DFT results

formula  system  method  remark  result
free-standing (100) slab of polar orthorhombic (Pca21) Hf0.5Zr0.5O2 with 6 cation layers  polar axis c, Hf and Zr in alternate planes, 1×2 cell, bare, doped with 2 Ga for Hf and 1 O vacancy per 51 Å² cell, dopants in the second cation layer at the face with the lower vacuum level before doping  r2SCAN+rVV10  not checked against measurements; the doped film is only metastable  mean change on doping in the bond vectors of cation layer 1, counted from the face with the higher vacuum level before doping 0.06 Å; mean change on doping in the bond vectors of cation layer 2, counted from the face with the higher vacuum level before doping 0.09 Å; mean change on doping in the bond vectors of cation layer 3, counted from the face with the higher vacuum level before doping 0.22 Å; mean change on doping in the bond vectors of cation layer 4, counted from the face with the higher vacuum level before doping 0.66 Å; mean change on doping in the bond vectors of cation layer 5, counted from the face with the higher vacuum level before doping 0.74 Å; mean change on doping in the bond vectors of cation layer 6, counted from the face with the higher vacuum level before doping 0.61 Å
free-standing (001) slab of polar orthorhombic (Pca21) ZrO2 with 6 cation layers  polar axis c, 1×2 cell, with 2 × (OH⁻ added on the positive face and H⁺ added on the negative face), doped with 2 Dy for Zr and 1 O vacancy per 53 Å² cell, dopants in the outermost cation layer at the polarization's negative face  r2SCAN+rVV10  not checked against measurements  mean bond-vector displacement upon doping in cation plane 1, counted from the positive polarization face 0.01 Å; mean bond-vector displacement upon doping in cation plane 2, counted from the positive polarization face 0.01 Å; mean bond-vector displacement upon doping in cation plane 3, counted from the positive polarization face 0.02 Å; mean bond-vector displacement upon doping in cation plane 4, counted from the positive polarization face 0.06 Å; mean bond-vector displacement upon doping in cation plane 5, counted from the positive polarization face 0.23 Å; mean bond-vector displacement upon doping in cation plane 6, counted from the positive polarization face 0.73 Å